crystal & space group & system & theory & remark & heat of formation [eV per atom] & observed \\
\hline
ordered InTe$_{0.5}$S$_{0.5}$ & Pmn2$_{1}$, no. 31 & - & DFT-PBEsol & - & -0.36 & - \\
TeAsI & P21/m & sheet, 1 layer & rMS-RPBEl & doubtful: it includes the strain energy of another functional's geometry & -0.12 & - \\
HfZr$_{2}$CoNi$_{2}$Al$_{3}$ & Amm2, no. 38 & - & DFT-HSE06 & - & -0.57 & - \\
Ge3N4 & P31c & - & WC & doubtful: it includes the strain energy of another functional's geometry & -0.11 & Ge3N4 (phase not stated): formation enthalpy = -15.1 kcal/mol, or -0.0935 eV/atom (298 K) \\